{"formula": "oxygen vacancy near the a-Al2O3/a-In3GaZn2O8 interface", "case": "1.4 Å into the amorphous Al2O3 from interface 2, total charge 0, reaction: the O vacancy + H2 → 2 H on its cations", "xc": "r2SCAN + harmonic transition-state theory", "remark": "one path at one site in one model; only H's modes are counted; no tunnelling; not checked against measurements", "hydrogen/deuterium rate ratio of the back reaction at 125 °C": 2.2, "hydrogen/deuterium rate ratio of the back reaction at 400 °C": 1.7}